Computed values

With r2SCAN, we obtain for PtY2La (Pnma, #62) a N_5d(E_F) of La in states/(eV·La atom) of 0.93, a N_4f(E_F) of La in states/(eV·La atom) of 0.091, a N_4d(E_F) of Y in states/(eV·Y atom) of 0.76 and a N_5d(E_F) of Pt in states/(eV·Pt atom) of 0.11.
Calculations on NiCuAu4 (C2/m) with r2SCAN yield a N_3d(E_F) of Ni in states/(eV·Ni atom) of 0.86, a N_3d(E_F) of Cu in states/(eV·Cu atom) of 0.10 and a N_5d(E_F) of Au in states/(eV·Au atom) of 0.086.
Calculations on KAg3Br6 (Cmmm) with r2SCAN+rVV10 yield a N_4d(E_F) of Ag in states/(eV·Ag atom) of 0.31 and a N_4p(E_F) of Br in states/(eV·Br atom) of 0.35.
Calculations on Zn3MoZr4 (P4/mmm, #123) with r2SCAN yield a N_4d(E_F) of Zr in states/(eV·Zr atom) of 0.69, a N_4d(E_F) of Mo in states/(eV·Mo atom) of 0.92 and a N_3d(E_F) of Zn in states/(eV·Zn atom) of 0.013.
Calculations on Ga8PtPd2 (C2/m, #12) with r2SCAN yield a N_4d(E_F) of Pd in states/(eV·Pd atom) of 0.15, a N_5d(E_F) of Pt in states/(eV·Pt atom) of 0.13, a N_4s(E_F) of Ga in states/(eV·Ga atom) of 0.060 and a N_4p(E_F) of Ga in states/(eV·Ga atom) of 0.18.
With r2SCAN, we obtain for ZrPtIn2 (Cmcm) a N_4d(E_F) of Zr in states/(eV·Zr atom) of 0.77, a N_5d(E_F) of Pt in states/(eV·Pt atom) of 0.16, a N_5s(E_F) of In in states/(eV·In atom) of 0.017 and a N_5p(E_F) of In in states/(eV·In atom) of 0.13.
With r2SCAN, we obtain for Au3IrSr6 (P2_1/c, #14) a N_4d(E_F) of Sr in states/(eV·Sr atom) of 0.36, a N_5d(E_F) of Ir in states/(eV·Ir atom) of 0.12 and a N_5d(E_F) of Au in states/(eV·Au atom) of 0.017.
With r2SCAN, we obtain for CaYZn4 (Immm) a N_3d(E_F) of Ca in states/(eV·Ca atom) of 0.51, a N_4d(E_F) of Y in states/(eV·Y atom) of 1.02 and a N_3d(E_F) of Zn in states/(eV·Zn atom) of 0.007.
Calculations on Sb8Se3 (R-3m, #166) with r2SCAN+rVV10 yield a N_5s(E_F) of Sb in states/(eV·Sb atom) of 0.008, a N_5p(E_F) of Sb in states/(eV·Sb atom) of 0.056 and a N_4p(E_F) of Se in states/(eV·Se atom) of 0.026.
Calculations on FePd2Pt (P4/mmm) with r2SCAN yield a N_3d(E_F) of Fe in states/(eV·Fe atom) of 0.48, a N_4d(E_F) of Pd in states/(eV·Pd atom) of 0.56 and a N_5d(E_F) of Pt in states/(eV·Pt atom) of 0.56.
With r2SCAN, we obtain for Sn6Ni5Mg4 (R3m, #160) a N_3d(E_F) of Ni in states/(eV·Ni atom) of 0.46, a N_5s(E_F) of Sn in states/(eV·Sn atom) of 0.049 and a N_5p(E_F) of Sn in states/(eV·Sn atom) of 0.54.
With r2SCAN, we obtain for AgNiSb4 (P2_1/c, #14) a N_3d(E_F) of Ni in states/(eV·Ni atom) of 0.46, a N_4d(E_F) of Ag in states/(eV·Ag atom) of 0.11, a N_5s(E_F) of Sb in states/(eV·Sb atom) of 0.065 and a N_5p(E_F) of Sb in states/(eV·Sb atom) of 0.54.
With r2SCAN, we obtain for Zr2CSe (R3m) a N_4d(E_F) of Zr in states/(eV·Zr atom) of 0.19, a N_2p(E_F) of C in states/(eV·C atom) of 0.024 and a N_4p(E_F) of Se in states/(eV·Se atom) of 0.016.
Calculations on FeTaZr2 (P4mm, #99) with r2SCAN yield a N_4d(E_F) of Zr in states/(eV·Zr atom) of 0.85, a N_5d(E_F) of Ta in states/(eV·Ta atom) of 0.54 and a N_3d(E_F) of Fe in states/(eV·Fe atom) of 0.50.
Calculations on Co5VTi4 (P4/mmm, #123) with r2SCAN yield a N_3d(E_F) of Ti in states/(eV·Ti atom) of 0.65, a N_3d(E_F) of V in states/(eV·V atom) of 0.74 and a N_3d(E_F) of Co in states/(eV·Co atom) of 0.18.
With r2SCAN, we obtain for NiCo5Ti4 (P4/mmm, #123) a N_3d(E_F) of Ti in states/(eV·Ti atom) of 0.52, a N_3d(E_F) of Co in states/(eV·Co atom) of 0.26 and a N_3d(E_F) of Ni in states/(eV·Ni atom) of 1.03.
With r2SCAN, we obtain for Cu3VP4O16 (Pm, #6) a N_3d(E_F) of Cu in states/(eV·Cu atom) of 0.30, a N_3d(E_F) of V in states/(eV·V atom) of 0.012, a N_3p(E_F) of P in states/(eV·P atom) of 0.003 and a N_2p(E_F) of O in states/(eV·O atom) of 0.040.
Calculations on PdNa2Cl5 (Cmcm, #63) with r2SCAN+rVV10 yield a N_4d(E_F) of Pd in states/(eV·Pd atom) of 0.26 and a N_3p(E_F) of Cl in states/(eV·Cl atom) of 0.063.
Calculations on InNb2Ti2 (C2/m, #12) with r2SCAN yield a N_3d(E_F) of Ti in states/(eV·Ti atom) of 0.97, a N_4d(E_F) of Nb in states/(eV·Nb atom) of 0.77, a N_5s(E_F) of In in states/(eV·In atom) of 0.016 and a N_5p(E_F) of In in states/(eV·In atom) of 0.19.
With r2SCAN, we obtain for TiPd4Pt (C2/m) a N_3d(E_F) of Ti in states/(eV·Ti atom) of 1.02, a N_4d(E_F) of Pd in states/(eV·Pd atom) of 0.35 and a N_5d(E_F) of Pt in states/(eV·Pt atom) of 0.59.
With r2SCAN, we obtain for CuIrSc2 (P4/mmm, #123) a N_3d(E_F) of Sc in states/(eV·Sc atom) of 0.51, a N_5d(E_F) of Ir in states/(eV·Ir atom) of 0.17 and a N_3d(E_F) of Cu in states/(eV·Cu atom) of 0.12.
Calculations on ZnCuZr (P-6m2, #187) with r2SCAN yield a N_4d(E_F) of Zr in states/(eV·Zr atom) of 1.10, a N_3d(E_F) of Cu in states/(eV·Cu atom) of 0.13 and a N_3d(E_F) of Zn in states/(eV·Zn atom) of 0.018.
With r2SCAN, we obtain for AlAu2V9 (Pmmm, #47) a N_3d(E_F) of V in states/(eV·V atom) of 1.12, a N_5d(E_F) of Au in states/(eV·Au atom) of 0.18 and a N_3p(E_F) of Al in states/(eV·Al atom) of 0.22.
With r2SCAN, we obtain for Al5Ni3Hf2 (Cmc2_1, #36) a N_5d(E_F) of Hf in states/(eV·Hf atom) of 0.69, a N_3d(E_F) of Ni in states/(eV·Ni atom) of 0.28 and a N_3p(E_F) of Al in states/(eV·Al atom) of 0.22.
Calculations on CoFe4Zr5 (P4/mmm, #123) with r2SCAN yield a N_4d(E_F) of Zr in states/(eV·Zr atom) of 0.43, a N_3d(E_F) of Fe in states/(eV·Fe atom) of 0.39 and a N_3d(E_F) of Co in states/(eV·Co atom) of 0.29.
Calculations on Sr2MnRh3Ge4 (P-4m2) with r2SCAN yield a N_4d(E_F) of Sr in states/(eV·Sr atom) of 0.43, a N_3d(E_F) of Mn in states/(eV·Mn atom) of 0.68, a N_4d(E_F) of Rh in states/(eV·Rh atom) of 0.79, a N_4s(E_F) of Ge in states/(eV·Ge atom) of 0.053 and a N_4p(E_F) of Ge in states/(eV·Ge atom) of 0.52.
Calculations on ZnIrBa2 (Amm2, #38) with r2SCAN yield a N_5d(E_F) of Ba in states/(eV·Ba atom) of 0.59, a N_5d(E_F) of Ir in states/(eV·Ir atom) of 0.42 and a N_3d(E_F) of Zn in states/(eV·Zn atom) of 0.012.
Calculations on CuPt5W4 (P4/mmm, #123) with r2SCAN yield a N_5d(E_F) of W in states/(eV·W atom) of 0.73, a N_5d(E_F) of Pt in states/(eV·Pt atom) of 0.44 and a N_3d(E_F) of Cu in states/(eV·Cu atom) of 0.12.
With r2SCAN, we obtain for ScRhBi (F-43m) a N_3d(E_F) of Sc in states/(eV·Sc atom) of 0.95, a N_4d(E_F) of Rh in states/(eV·Rh atom) of 0.72, a N_6s(E_F) of Bi in states/(eV·Bi atom) of 0.019 and a N_6p(E_F) of Bi in states/(eV·Bi atom) of 0.71.
With r2SCAN, we obtain for Pd5P (C2/m) a N_4d(E_F) of Pd in states/(eV·Pd atom) of 0.36 and a N_3p(E_F) of P in states/(eV·P atom) of 0.40.
With r2SCAN, we obtain for AlZnScY (F-43m, #216) a N_4d(E_F) of Y in states/(eV·Y atom) of 0.83, a N_3d(E_F) of Sc in states/(eV·Sc atom) of 1.06, a N_3d(E_F) of Zn in states/(eV·Zn atom) of 0.014 and a N_3p(E_F) of Al in states/(eV·Al atom) of 0.091.
With r2SCAN, we obtain for Ta3Pd2Pt2 (Cmmm) a N_5d(E_F) of Ta in states/(eV·Ta atom) of 0.79, a N_4d(E_F) of Pd in states/(eV·Pd atom) of 0.24 and a N_5d(E_F) of Pt in states/(eV·Pt atom) of 0.21.